Calculated properties

DFT-r2SCAN gives a sheet of BiSbSe3 a theoretical electronic band gap of 0.9 eV.
DFT (LDA) predicts that potassium tantalum bismuth oxide (K4Ta3BiO12) (Im-3m) has a theoretical electronic band gap of 0.8 eV.
MS1 gives the (1 0 1) facet of tantalum arsenide (TaAs2) (I4/mmm) (9.5 Å thin film) a theoretical electronic band gap of 0.0 eV.
DFT-PBEsol gives intermetallic V4Mn7NiGa4 (P-43m) (remark: doubtful) a theoretical electronic band gap of 0.0 eV.